hafnium nickel silicide (HfNiSi3) in P2/m, under biaxial strain of +1.6% in the (100) plane / SevenNet-l3i5 (machine-learned potential) / volume: 15 Å3/atom
sodium manganese chloride (Na3MnCl5) in I4/mcm / DFT-HSE06 / formation energy: -1.7 eV/atom
Ta-V-W compound Ta4VW in P4mm / DFT-PBEsol / volume: 17 Å3/atom
Rb2ScRuO6 in Fm-3m, on the lattice of K2ScRuO6 / PBEsol+DMFT / highest long-lived on-site d-electron moment in the paramagnetic (PM) phase: 0.354 Bohr magnetons / largest equal-time local magnetic moment of any d shell: 1.728 Bohr magnetons / QP mass enhancement: 1.181
MgCuAgI4 in Ama2 / DFT-PBEsol / m_h* (harmonic average over directions): 0.779 m0 / relative energy E_rel (reference: I-4 ordering): 6.171 meV/atom
mercury sulfide (HgS) in R3m / DFT-r2SCAN / ρ: 7.413 g/cm^3 / mean NN distance: 2.566 Å / lattice parameter a: 4.194 Å / unit-cell edge length c: 30.79 Å / avg. NN distance at the Hg site (4 neighbors): 2.567 Å [measured: HgS (trigonal, red, P3121): density = 8.1 g/cm³ (293 K)]
Rh-Fe-Cu-Ga compound Rh6FeCuGa8 in I4/mmm / MACE-MPA-0 (machine-learned potential) / formation energy: -0.5 eV/atom
VFe5S8 in Pm, at 5 GPa / DFT-r2SCAN / volume: 15 Å3/atom
Ti-Ni-Pt-Al compound TiNiPtAl in F-43m / DFT-HSE06 / average DOS within approximately ±0.2 eV of the Fermi level: 0.562 states/eV per atom / mean Fermi speed: 4.084 10⁵ m/s
Au-Ag-Cu-In compound Au3Ag4Cu2In3 in P3m1 / r²SCAN+rVV10 (remark: doubtful: it includes the strain energy of another functional's geometry) / formation energy: 0.0 eV/atom
Zr-Pd-Cu-In compound ZrPdCuIn in F-43m, keeping the TiPdCuIn lattice / DFT-PBEsol / c44: 103.3 GPa / VRH Poisson's ratio: 0.373 / isotropic aggregate V_P: 5.347 km s⁻¹ / transverse acoustic velocity v_T in polycrystalline form: 2.407 km s⁻¹ / θ_D from elastic constants: 324.7 K
Zn4SSe3 in Pc / PET-MAD-S 1.6 (machine-learned potential) / volume: 22 Å3/atom
Sc-Co-In compound Sc3CoIn in P63/mmc, -2.4% strain applied along the [1-100] axis / DFT-PBEsol / average DOS within approximately ±0.2 eV of the Fermi level: 0.933 states/eV per atom / energy relative to the unstrained structure: 3.290 meV/atom / uniaxial stress (+ tensile, − compressive): -2.112 GPa
strontium palladium bismuth oxide (SrPdBi2O6) in R3 / MACE-MPA-0 (machine-learned potential) / volume: 16 Å3/atom
Fe6Sc2N in P4/mmm / DFT-HSE06 (remark: doubtful: the cells may be in different spin or electronic states, so their differences needn't come from the stated change) / maximum local spin moment: 2.634 Bohr magnetons
zirconium gold carbide (Zr2Au2C) in R-3m, keeping the Ti2Au2C lattice / DFT-r2SCAN / c33: 483.2 GPa / c44: 118.2 GPa / VRH Poisson's ratio: 0.358 / isotropic aggregate V_P: 5.374 km s⁻¹ / transverse acoustic velocity v_T in polycrystalline form: 2.530 km s⁻¹ / θ_D from elastic constants: 346.1 K